Calculations on Ni2AuIn2 (space group P3m1) with r²SCAN yield an electronic density of states near the Fermi level (within about 0.2 eV) of 0.502 states/eV per atom, a Voigt–Reuss–Hill shear modulus of 42.69 GPa, an E_VRH of 114.8 GPa, an elastic modulus C11 of 181.5 GPa, an elastic modulus C12 of 108.3 GPa and an elastic modulus C13 of 71.43 GPa.

With mBJ, we obtain for SnGeSe2 (space group R-3m) a calculated band-gap energy of 0.00 eV.

Calculations on SnMo3S6Te2 (space group P3m1) with optB86b-vdW yield an electronic density of states near the Fermi level (within about 0.4 eV) of 0.117 states/eV per atom.

With r2SCAN+D3(BJ), we obtain for Mo2SSe3 (space group P3m1) (+3% biaxial strain in the (0001) plane, other dimensions held) a calculated lowest direct band-gap energy E_dir of 0.925 eV.

With PBEsol, we obtain for CsCl-type TiRu (-0.5% uniaxial strain along [111]) a reflectivity at 589 nm of 61.40 %, a refractive index at 589 nm of 5.685, an extinction coefficient at 589 nm of 3.772, a refractive index at 193 nm of 0.850 and an extinction coefficient at 193 nm of 2.875.

Calculations on Fe2Ga2Se5 (space group P-3m1) (on the lattice of Fe2Ga2S5) with r2SCAN+rVV10 (remark: doubtful) yield a mean radius of the first coordination shell around the selenium site of 2.449 angstrom.

With LAK, we obtain for K4Au2PBi (space group Amm2) (+2% uniaxial strain along [100], other dimensions held) (remark: doubtful) a hole conductivity effective mass (directional harmonic mean) of 1.251 m0.

With vdW-DF2, we obtain for C12H4I4Te2S4 (space group P-1) a mean atomic volume of 21.8 Å3/atom.

Calculations on C20H14F4O4 (space group P-1) (at 1 GPa) with DD-r2SCANH yield a calculated band-gap energy of 4.84 eV.

With HSE06, we obtain for Au2Pb5 (space group R-3m) (at 1 GPa) a calculated band-gap energy of 0.00 eV.

Calculations on RhNiAgAl3 (space group Amm2) with PBEsol yield a ΔEf of -0.57 eV per atom.

With r²SCAN, we obtain for Cu2Cr2O7 (space group C2/m) a ΔEf of -1.43 eV per atom.

Calculations on Rb2CuAuCl2Br4 (space group I4/mmm) (at 1.5 GPa) with HSE06 (remark: doubtful: two programs disagree under PBEsol) yield a calculated band-gap energy of 0.95 eV.

With optB88-vdW, we obtain for C2H8IN (space group C2/m) (at 4.5 GPa) (remark: doubtful) a hole conductivity effective mass (directional harmonic mean) of 2.101 m0.

With PBEsol, we obtain for CePdAs2 (space group P4/nmm) a ΔEf of -0.95 eV per atom.

With r²SCAN, we obtain for Fe9Co2Ni (space group P4/mmm) a polycrystalline longitudinal elastic wave velocity vl of 6.266 km s⁻¹, an aggregate shear-wave velocity VS of 3.506 km s⁻¹ and a Debye characteristic temperature from elastic data of 514.5 K.